DFT results

| Crystal | Space group | Theory | Result |
|---|---|---|---|
| MgSc5S6 | C2/m | r2SCAN meta-GGA | volume 17.7 Å³/atom |
| NaLa<sub>2</sub>WO<sub>6</sub> | No. 14 | HSE06 hybrid DFT | sizes of the largest moments within atomic spheres (W) 0.40 μB |